Simulation summary

Task: estimate the LDA result for AgZnIn2 (R-3m).
Answer: density of states within about 0.2 eV of the Fermi level 0.331 states/eV per atom

Task: estimate the HISS result for Pt₅Al (P4/mmm, no. 123).
Answer: density of states within about 0.2 eV of the Fermi level 0.728 states/eV per atom

Q: What does SevenNet-0 (machine-learned potential) give for Ba3Nb2TiO9 (P-3m1)?
A: The formation energy is -2.92 eV/atom.

Task: estimate the GLLB-SC result for Pb2SrCaSe4 (P2/m).
Answer: electron effective mass 0.26 m_e